Calculated properties

* trigonal Ga3P2As in P3m1: PBEsol+D3(BJ) volume per atom 21 Å3/atom
* Cs4WTeO6 in P3: B3LYP calculated minimum direct energy gap 3.940 eV
* tetragonal PbCdS2 in I4/mcm: HSE calculated electronic band gap 0.5 eV
* rhombohedral Ga2ScAlO6 in R3: MACE-MPA-0 (machine-learned potential) Voigt–Reuss–Hill shear modulus 84.65 GPa, E_VRH 220.3 GPa, C11 347.3 GPa, C12 159.6 GPa, C13 103.6 GPa, C33 266.4 GPa